[HSE06 hybrid DFT] Ti12CuNi3 [I4/mmm] (remark: doubtful: it includes the strain energy of another functional's geometry): E_mix (ref. Ti3Cu and Ti3Ni, both P4/mmm) = 13.62 meV per atom